Simulation summary

hafnium vanadium nitride HfV2N (P4/nmm) / GGA-PBEsol / E_form -0.95 eV/atom
lanthanum iron silicide LaFeSi (P4/nmm), +1.5% biaxial strain in the (100) plane / DFT-LDA / D(E) averaged from about 0.2 eV below to about 0.2 eV above EF 0.920 states/eV per atom